Calculated properties

* shorted metal-ferroelectric-metal structure of Pca2_1 Hf₀.₅Zr₀.₅O₂(001) with Mo(110) as top and bottom electrodes, 8 cation planes thick, ordered alloy, bcc Mo strained to fit the film, single domain, polarization counted from cubic fluorite, with Ge in place of all the outermost cations at its top interface, polarized toward the top interface, at the interface that the polarization points away from: r2SCAN+rVV10 (remark: not checked against measurements; an interface reacted) areal density of contacts from the film's O to the electrode's Mo 18.9 per nm², shortest length of contacts from the film's O to the electrode's Mo 2.08 Å, mean length of contacts from the film's O to the electrode's Mo 2.19 Å, areal density of contacts from the film's Hf to the electrode's Mo 12.6 per nm², shortest length of contacts from the film's Hf to the electrode's Mo 2.94 Å, mean length of contacts from the film's Hf to the electrode's Mo 3.40 Å